{"compound": "WY6O12", "space_group": "R-3", "system": "-1.2% uniaxial deformation along [0001]", "method": "PET-MAD-S 1.6 (machine-learned potential)", "lowest Γ-point phonon frequency excluding acoustic modes (imaginary reported as negative) [cm⁻¹]": 110.7}
{"compound": "ordered Sc0.4Ga0.2Al0.4N", "space_group": "R-3m", "method": "r2SCAN meta-GGA", "mean atomic volume [Å^3/atom]": 9.7}